Computed values

| Compound | Symmetry | Theory | Remark | E$_{form}$ [eV/atom] |
|---|---|---|---|---|
| SnIn$_4$Se$_7$ | P-3m1 | DFT (LDA) | - | -0.47 |
| Ta$_2$GeC | R3m | AM05 | doubtful: it includes the strain energy of another functional's geometry | -0.53 |
| Ti$_2$AgPtGa$_2$ | P-6m2 | DFT-PBEsol | - | -0.54 |
| HfTiNiSi$_3$ | Amm2 | DFT-PBEsol | - | -0.58 |